compound & symmetry & case & functional & formation energy [eV per atom] & measured \\
\hline
Zr3TaSe8 & R-3m & - & r²SCAN+D4 & -1.38 & - \\
Y7ScV8O32 & I-4 & - & r²SCANh & -3.26 & - \\
YRhGa & Pnma & - & DFT (r2SCAN) & -0.94 & - \\
Ta8Ir & R-3 & - & DFT (r2SCAN) & -0.21 & - \\
HfNi4As2 & P42/mnm & - & DFT (r2SCAN) & -0.51 & - \\
InAl2N3 & Cmc21 & - & DFT (LDA) & -1.18 & - \\
CoTcSb2O6 & C2/c & - & r²SCAN+U & -1.44 & - \\
Sc2OsGa & P4/mmm & - & DFT (r2SCAN) & -0.64 & - \\
LaPd4Au2 & I4/mmm & - & DFT (r2SCAN) & -0.56 & - \\
Ba6Sb3O2 & I4/mmm & - & r²SCAN+rVV10 & -1.84 & - \\
InP3O9 (indium metaphosphate) & Cc & - & hybrid DFT (HSE06) & -2.18 & - \\
CaLaGa3O7 & Cmm2 & - & DFT (r2SCAN) & -2.67 & - \\
FeSi2 & P4/mmm & - & DFT (r2SCAN) & -0.21 & formation enthalpy = -77.8 kJ/mol (tetragonal) \\
layered perovskite Sr2MoO4 & I4/mmm & - & r²SCAN+rVV10 & -2.81 & - \\
GeSi7O16 & P3121 & - & DFT (r2SCAN) & -2.86 & - \\
Zr3SnN2 & P63/mmc & - & DFT (r2SCAN) & -1.46 & - \\
AgZnInSe3 & C2221 & - & r²SCAN+rVV10 & -0.59 & - \\
α-selenium dioxide & - & - & HSE06+D3 & -0.66 & formation enthalpy = -230 kJ/mol (298 K) \\
Zn2Ge2SbP3 & C2 & - & DFT (r2SCAN) & -0.19 & - \\
Hf7Sn(CN2)16 & C2 & - & r²SCANh & -0.53 & - \\
InAlN2 & P1 & no spin & DFT (r2SCAN) & -0.81 & - \\
CeOsPN & P4/nmm & - & DFT (r2SCAN) & -1.17 & - \\
MgZn4S5 & P3m1 & - & r²SCAN+rVV10 & -1.10 & - \\
SrAu2S2 & I41/amd & - & DFT (r2SCAN) & -1.05 & - \\
CsCu2Se3 & C2/m & - & r²SCAN+rVV10 & -0.39 & - \\
Ba2PdGa & R3m & - & optB86b-vdW & -0.53 & - \\
Pd23SnSb12Te12 & R3 & - & DFT (r2SCAN) & -0.37 & - \\
AsTeS5 & P1 & - & r²SCAN+rVV10 & 0.02 & - \\
MgNiGeO4 & Imma & - & r²SCAN+U & -2.13 & - \\
Tl2GeO3 & Cmc21 & - & r²SCAN+rVV10 & -1.35 & - \\
Sc3HgS & Pnma & - & r²SCAN+rVV10 & -1.12 & - \\
Ba3SnO5 & P4/ncc & - & DFT (r2SCAN) & -2.56 & - \\